Within LDA, GeC₃O₈ [C2, #5] is found to have a hole effective mass mh* harmonically averaged over directions of 2.008 m_e.

Within mBJ, perovskite mercury titanate [R3̄c, #167] is found to have a hole effective mass mh* harmonically averaged over directions of 4.629 m_e.